Computed values

[r2SCAN] Ag2MgSiSe3S (space group Cm), at 300 K: median mean free path of heat carriers = 4.7 nm, thermal-conductivity-weighted median phonon group velocity = 1.7 km/s, τ_median of heat-conducting phonons = 3.8 ps
[r2SCAN] ScIr2In intermetallic (space group P4/mmm): Eliashberg coupling constant λ = 0.10, partial λ of the lowest three phonon branches relative to λ_tot = 54 %, critical temperature for superconductivity = 0.00 K, superconducting critical temperature T_c (anisotropic calculation) = 0.00 K, Sommerfeld constant γ including the electron-phonon factor (1 + λ) = 2.0 mJ/(K² mol of formula units), total DOS at the Fermi level (both spins) = 0.19 per eV per atom
[r2SCAN] rubidium tin oxide (Rb2SnO2) (space group P212121): root-mean-square displacement of oxygen atoms along a at 298 K = 0.131 Å, rms displacement of O along the b axis at 298 K = 0.126 Å, rms displacement of O along c at 298 K = 0.155 Å
[r2SCAN with spin–orbit coupling] BiSrO2I (space group Cmcm), holes: S (600 K, doping 1e+18 cm⁻³) = 747 μV/K, S (600 K, doping 1e+19 cm⁻³) = 549 μV/K, S (600 K, doping 1e+20 cm⁻³) = 352 μV/K, S (600 K, doping 1e+21 cm⁻³) = 167 μV/K
[HSE06 with spin–orbit coupling] Hf2Ni2AlSb (space group I-42d), electrons: S (600 K, doping 1e+18 cm⁻³) = -527 μV/K, S (600 K, doping 1e+19 cm⁻³) = -406 μV/K, S (600 K, doping 1e+20 cm⁻³) = -221 μV/K, S (600 K, doping 1e+21 cm⁻³) = -73 μV/K
[r2SCAN+U] lithium strontium nickel fluoride (LiSrNiF6) (space group P-31c): average on-site harmonic force constant for lithium = 52 N/m, average on-site harmonic force constant for strontium = 120 N/m, average on-site harmonic force constant for nickel = 394 N/m, average on-site harmonic force constant for fluorine = 108 N/m
[r2SCAN+U] lithium nickel tungsten oxide (Li2NiW2O8) (space group P-1): root-mean-square displacement of lithium atoms along a at 298 K = 0.114 Å, rms displacement of Li along the b axis at 298 K = 0.115 Å, rms displacement of Li along c at 298 K = 0.110 Å, root-mean-square displacement of nickel atoms along a at 298 K = 0.069 Å, rms displacement of Ni along the b axis at 298 K = 0.071 Å, rms displacement of Ni along c at 298 K = 0.072 Å
[r2SCAN with spin–orbit coupling] zinc selenide (ZnSe) (space group R3m), holes: largest ratio of power factor to scattering time at 300 K = 6.0 ×10¹⁰ W/(m K² s), largest ratio of power factor to scattering time at 600 K = 16 ×10¹⁰ W/(m K² s), largest ratio of power factor to scattering time at 900 K = 32 ×10¹⁰ W/(m K² s)